* ZnSnO3 (Pnma): PBE relative energy E_rel (reference: R3c structure) 41.01 meV per atom
* monoclinic GeLi₂S₃ (No. 9): HSE06@PBE theoretical bandgap 3.42 eV
* monoclinic CdIn₄Se₈Zn (No. 5): PBEsol unit-cell edge length a 8.163 Å, b-axis length 11.52 Å, unit cell dimension c 8.146 Å, crystallographic density Dx 5.502 g cm⁻³, average nearest-neighbor distance ⟨dNN⟩ 2.546 Å, lattice angle β of the conventional cell 90.27 °
* rhombohedral CdHgSSe (No. 160), -1.5% uniaxial strain along [0001], other dimensions held: r²SCAN lowest zone-center optical phonon frequency (negative if imaginary) 23.37 cm⁻¹